r2SCAN+rVV10 predicts that a surface Si atom (bonded to 3 Si, and to F of the adsorbate; 1.3 Å below the adsorbate-free surface's top heavy atom) beside reacted ClF3 (split into Cl (on Si) and 3 × F (on Si)) on 2×1-reconstructed Si(100) slab with both atoms of every dimer singly H-terminated (coverage 0.85 per nm²) (remark: other products may be lower) has a minimum Si–Si bond length of 2.32 Å, a maximum bond distance r_max(Si–Si) of 2.39 Å and a Si(surface)-F(adsorbate) bond distance of 1.64 Å. r2SCAN+rVV10 gives a surface Si atom (bonded to 2 Si and 4 Ti, and to O of the adsorbate; level with the adsorbate-free surface's top heavy atom) beside intact adsorbed O2 on TiSi2(001) (Strukturbericht C54, clean surface) (coverage 0.64 per nm²) (remark: the thin slab distorts; the surface is metastable, as it has a lower form; at best metastable, as a reacted form is lower) a minimum Si–Si bond length of 2.54 Å, a maximum bond distance r_max(Si–Si) of 2.56 Å, a smallest bond length d(Si–Ti) of 2.60 Å, a Si-Ti bond length (max) of 2.88 Å and a Si(surface)-O(adsorbate) bond distance of 1.73 Å.